When tetragonal MnGaGe in P4/nmm (under uniaxial strain of -2.4% in the [100] direction) is calculated with DFT (r2SCAN) (remark: doubtful), the strain energy is 2.094 meV/atom. We ran GAM on cubic ZrAgIn in F-43m and found that its B_0 is 73 GPa. We ran DFT (r2SCAN) on tetragonal Pb₃SnSeTe₃ in P4/mmm (+1% equibiaxial strain in (001)) and found that its strain energy is 2.536 meV/atom and its average in-plane stress (tensile positive) is 1.198 GPa. We ran vdW-DF3-opt1 on monoclinic In₂BiSbS₂ in Cm and found that its conduction-band effective mass is 0.12 m₀.